Mg2MnNi3 (P6_3/mmc, hexagonal), (10-10) surface, film thickness 12.7 Å by DFT-PBEsol → magnetic moment 0.6 μB per atom
LiAgMoO4 (I-4), (100) surface, 5.0 Å film by DFT-HSE06 → surface energy 0.2 J/m²
Al3GaP2Sb2 (Cm, monoclinic), (010) surface, film thickness 6.2 Å by AM05 (remark: doubtful: it includes the strain energy of another functional's geometry) → surface energy 0.7 J/m²
TaV3Ga2C2 (P3m1), Fe substituting for V (site 1 of 3), 16.7% Fe by PBEsol+SOC → density of states within about 0.4 eV of the Fermi level 0.551 states/eV per atom, largest spin moment on one atom 1.595 μB, largest orbital moment on one atom, in size 0.022 μB